r2SCAN+rVV10 run on a shorted capacitor of polar (Pca21) Hf0.5Zr0.5O2 (111) between Ru(0001) electrodes, 6 cation planes thick, ordered alloy, hcp Ru strained to fit the film, abrupt single-domain model, polarization counted from cubic fluorite, with 1/2 O removed and 1/2 N added for each outermost cation at its top interface, polarized toward the top interface, at the interface that the polarization points away from (remark: not checked against measurements) finished: area-normalised count of contacts from film oxygen to electrode ruthenium = 11.0 per nm², shortest O(film)–Ru(electrode) distance = 1.98 Å, avg. contact length, film O to electrode Ru = 2.19 Å, area-normalised count of contacts from film zirconium to electrode ruthenium = 17.7 per nm², shortest Zr(film)–Ru(electrode) distance = 2.95 Å, avg. contact length, film Zr to electrode Ru = 3.43 Å
r2SCAN+rVV10 run on P4mm PbTiO3(001) slab between two RuO2-terminated SrRuO3(001) electrodes held at the same potential, 17 cation planes thick, ending in PbO, cubic perovskite SrRuO3 strained to fit the film, abrupt single-domain model, with Sr in place of all the outermost cations at its top interface, polarized away from the top interface, at the interface that the polarization points away from (remark: not checked against measurements) finished: area-normalised count of contacts from film oxygen to electrode ruthenium = 6.6 per nm², shortest O(film)–Ru(electrode) distance = 1.92 Å, avg. contact length, film O to electrode Ru = 1.92 Å, area-normalised count of contacts from film strontium to electrode oxygen = 26.6 per nm², shortest Sr(film)–O(electrode) distance = 2.95 Å, avg. contact length, film Sr to electrode O = 2.95 Å